| compound | space group | method | V/N [A^3/atom] |
|---|---|---|---|
| Ca3Ag2 | Immm | PET-OMAD-S (machine-learned potential) | 28 |